Al0.75Sc0.25N with 2.08% cation-site In doping in the layered-hexagonal (h-BN-type) phase, layers held planar, stress-free, one quasi-random Al35Sc12InN48 cell by r2SCAN+rVV10 → effective coordination number of Al 4.6, mean bond length of Al 1.970 Å, effective coordination number of Sc 4.9, mean bond length of Sc 2.105 Å, effective coordination number of In 4.7, mean bond length of In 2.133 Å
zinc blende AlN co-doped with 8.33% Mg and 8.33% Si on the cation sites, stress-free, one quasi-random Al40Mg4Si4N48 cell by r2SCAN+rVV10 → effective coordination number of Al 4.0, mean bond length of Al 1.889 Å, effective coordination number of Si 3.9, mean bond length of Si 1.773 Å, effective coordination number of Mg 4.0, mean bond length of Mg 2.026 Å